With GGA-PBEsol, we obtain for tetragonal AlNi2Hf2As (I-42d) (uniaxial ε_[001] = +2%, ε_⊥ = 0) (remark: doubtful) an electron effective mass m* of 0.49 m_e.
Calculations on Na3LuCl6 (R3) with PBEsol+SOC yield an electron effective mass m* of 0.40 m_e.
With optPBE-vdW, we obtain for trigonal Al4In2As3P3 (P3m1) (+1.5% (0001) biaxial strain) (remark: doubtful) an electron effective mass m* of 0.10 m_e.
With DFT-LDA, we obtain for Sr3AsClBr2 (P4/mmm) an electron effective mass m* of 0.39 m_e.
Calculations on trigonal Sc2YLa3O9 (P3m1) with r²SCAN yield an electron effective mass m* of 1.50 m_e.
With r2SCAN+D3(BJ), we obtain for rhombohedral H6SeSBr2 (R3m) (-1% (0001) biaxial strain) (remark: doubtful: it relaxed to a cell whose proportions differ from the given one's by over 8%) an electron effective mass m* of 0.56 m_e.
With rMS-RPBEl, we obtain for rhombohedral Sn3S5Se (R3) an electron effective mass m* of 0.43 m_e.
With SCAN+rVV10, we obtain for Mg8SSe7 (P3m1) (-3% biaxial strain in the (0001) plane) an electron effective mass m* of 0.22 m_e.
With PBEsol+D3, we obtain for cubic HgMgRb2F6 (Fm-3m) an electron effective mass m* of 0.55 m_e.
With r²SCAN, we obtain for rhombohedral Ag2LaNaCl6 (R3) (6 GPa) an electron effective mass m* of 0.59 m_e.
Calculations on ZnGaNO (Pca21) with r²SCAN yield an electron effective mass m* of 0.18 m_e.
With r²SCAN, we obtain for rhombohedral AlInZn3Se6 (R3) (+3% (0001) biaxial strain, out-of-plane dimension fixed) an electron effective mass m* of 0.16 m_e.